First-principles data

Compound & Symmetry & System & Method & Remark & Result \\
\hline
Gd$_2$Si$_2$O$_7$ & Pnma & 300 K & DFT (r2SCAN) & - & frequency at 50% cumulative lattice thermal conductivity 52 cm-1; frequency at 90% cumulative lattice thermal conductivity 128 cm-1 \\
Er$_2$OS$_2$ & P2$_1$/c & 300 K & DFT (r2SCAN) & - & median heat-carrier MFP 44 nm; thermal-conductivity-weighted median phonon group velocity 2.2 km s⁻¹; median heat-carrier lifetime 17 ps \\
Dy-Rh-In compound DyRhIn & P$\bar{6}$2m & - & DFT (r2SCAN) & - & slope of ω(P) for the highest-energy phonon 3.7 cm-1/GPa; Grüneisen parameter of the highest-frequency mode 2.17; minimum mode Grüneisen parameter for frequencies at or above 50 cm-1 1.5; bulk modulus B 108 GPa \\
cadmium zinc tin arsenide (CdZnSn$_2$As$_4$) & I$\bar{4}$ & - & r²SCAN + spin-orbit coupling & The undoped crystal's own electrons and holes change the coefficient by 10 μV/K or more up to 10¹⁸ per cm³ at 300 K, up to 10¹⁹ at 600 K and up to 10²⁰ at 900 K, and the second set's often at heavier doping and lower temperature too. Those values, of which some even have their sign reversed, hang on the gap, and on giving electrons and holes the same relaxation time. r2SCAN usually makes a gap too narrow. HSE06 gives these bands a gap of 0.45 eV & S$_a$ (undoped, 300 K) -113 uV/K; S$_a$ (undoped, 600 K) -83 uV/K; S$_a$ (undoped, 900 K) -70 uV/K; Seebeck coefficient along c at zero doping and T = 300 K -111 uV/K; Seebeck coefficient along c at zero doping and T = 600 K -79 uV/K; Seebeck coefficient along c at zero doping and T = 900 K -65 uV/K \\